First-principles data

* HfNb2N3 (I4/mmm), +1.5% biaxial strain in the (110) plane, other dimensions held: r2SCAN meta-GGA mean distance to the nearest neighbour 2.204 Å, shortest distance from N to its first shell of neighbours 2.188 Å, longest distance from N to its first shell of neighbours 2.481 Å
* MgGdIr4 (F-43m): WC density of states within about 0.2 eV of the Fermi level 0.925 states/eV per atom, spin polarisation near the Fermi level 7.32 %, largest spin moment on one atom 6.946 μB